According to r2SCAN with HSE06 band edges, the GaN(0001)/TiPt3 interface (remark: this method failed its lab check) has a Φ_Bn of 0.71 eV and a Φ_Bp of 2.45 eV.
According to r2SCAN with HSE06 band edges, ErGa3 on Si(001) (remark: this method failed its lab check; 4f levels left out) has a Φ_Bn of 0.25 eV and a Φ_Bp of 0.87 eV.
According to r2SCAN with hybrid band edges, amorphous Y0.7Ga0.3O1.5 on InAs (remark: a learned potential made the glass; this method failed its lab check) has a conduction-band offset ΔE_c (Y0.7Ga0.3O1.5 minus InAs) of 2.841 eV and a valence-band offset ΔE_v (barrier for holes from InAs into Y0.7Ga0.3O1.5) of 2.455 eV.
At the r2SCAN+rVV10 with HSE06 band edges level, a film of Co2MnSi(110) on InGaP2(100) [zincblende (110)] (remark: this method failed a lab check: a barrier's change between two metals on one substrate) shows a Φ_Bn of 0.47 eV and a Φ_Bp of 1.31 eV.
At the r2SCAN with HSE06 band edges level, the 4H-SiC(0001)/VGe2 interface (remark: this method failed its lab check) shows a Φ_Bn of 1.38 eV and a Φ_Bp of 1.75 eV.
According to r2SCAN+rVV10 with HSE06 band edges, the interface between Ir(001) and BeAl2O4(100) has a Φ_Bn of 5.26 eV.
At the r2SCAN with HSE06 band edges level, the GaN(000-1)/TaCr2 interface (remark: this method failed its lab check) shows a Φ_Bn of 0.53 eV and a Φ_Bp of 2.62 eV.
At the r2SCAN+rVV10 with HSE06 band edges level, the interface between Bi(0001) and BeO(11−20) shows a Φ_Bn of 4.95 eV.
At the r2SCAN+rVV10 with HSE06 band edges level, a film of Mo(110) on InPO4(011) (remark: this method failed a lab check: a barrier's change between two metals on one substrate) shows a Φ_Bn of 1.32 eV and a Φ_Bp of 3.21 eV.
According to r2SCAN+rVV10 with HSE06 band edges, Ir(111) on PbF2(110) (fluorite structure) has a Φ_Bn of 2.86 eV.
According to r2SCAN with HSE06 band edges, TaC on O-terminated diamond(111) (remark: this method failed its lab check) has a Φ_Bn of 3.10 eV and a Φ_Bp of 2.20 eV.
According to r2SCAN with HSE06 band edges, the 4H-SiC(0001)/V interface (remark: this method failed its lab check) has a Φ_Bn of 0.98 eV and a Φ_Bp of 2.16 eV.